DFT results

When the reaction Mo(C2H4)(CO)4(g) + e⁻ → Mo(CO)4(g) + C2H4⁺(g) + 2e⁻ is calculated with PBE0-D3(BJ)//ωB97X-D3(BJ) (remark: not checked against measurements), the 0 K thermochemical threshold energy is 11.57 eV.
We ran B2GP-PLYP-D3(BJ)//ωB97X-D3(BJ) on the gas-phase ion-pair formation e⁻ + CoF → Co⁺ + F⁻ + e⁻ (remark: not checked against measurements; a ground state's spin is unsure) and found that its 0 K thermochemical threshold energy is 8.33 eV.